First-principles data

crystal	space group	case	method	ionization energy [eV]
NaTaN2 (110) surface	I-42d	film thickness 11.3 Å	r2SCAN+D3(BJ)-ATM	3.93
KInSbH	R3m	(11-20) surface, 13.6 Å film	r2SCAN+D3(BJ)	4.11